Calculations on the point defect Au_Al in monoclinic Al₇BN₈ in Cm, monoclinic (an ordered alloy, on the 4b site with 4 N neighbours at a mean 1.90 Å) with HSE06 (remark: a charge may not be stable) yield a most positive stable charge of 2 e.

With r2SCAN with HSE06 band edges, we obtain for the point defect Ru_Al in cubic InAl₃As₄ in P4̄3m, cubic (an ordered alloy) a most positive stable charge of 1 e.